interstitial H near the interface of monoclinic ZrO2(001) on amorphous SiO2, 1.5 Å into the amorphous SiO2 from interface 1, bonded to 1 O at charge +1, bonded to 1 Si at charge -1 by HISS (remark: one site in one model; shallow levels aren't counted; includes a wider rearrangement of the stack; its depth differs with its charge) => stable charge state with the Fermi level at the VBM of monoclinic ZrO<sub>2</sub> 1 e, stable charge with the Fermi level at the CBM of monoclinic ZrO<sub>2</sub> -1 e